## m-hafnium oxide, B replacing Hf, charge 0, spin 1/2, about C1 symmetry, nucleus: Hf with 7 O at 2.03 to 2.25 Å, 4.22 Å from the atom with the most spin
HSE06 results
remark: the isotropic part lacks core polarization
¹⁷⁷Hf principal hyperfine coupling constant (smallest in magnitude): 25.9 MHz
intermediate-magnitude principal value of the ¹⁷⁷Hf hyperfine tensor: 26.1 MHz
largest-magnitude principal value of the ¹⁷⁷Hf hyperfine tensor: 40.8 MHz